## Ag2ZnIn2S5 [Cm], In on Zn's site
r2SCAN with HSE06 band edges results
transition level above valence band (+1/0): 1.22 eV
transition level below conduction band (+1/0): 0.02 eV

## potassium uranate [I4/mmm, #139], substitutional niobium on the uranium site (Nb_{U})
HSE results
remark: further charges may be stable
transition level above valence band (+1/-1): 1.60 eV
transition level below conduction band (+1/-1): 2.32 eV

## tetragonal lithium metaborate, oxygen vacancy (V_{O})
HSE results
remark: further charges may be stable
transition level above valence band (+2/0): 4.31 eV
transition level below conduction band (+2/0): 4.90 eV

## monoclinic arsenic tritelluride, arsenic vacancy (V_{As}), on the 4i (0.12, 0, 0.44) site
HSE results
remark: From another starting structure this defect rearranged the whole cell, so a lower form exists, its energies are upper limits, and its levels may be wrong
transition level above valence band (+1/-3): 0.50 eV
transition level below conduction band (+1/-3): 0.24 eV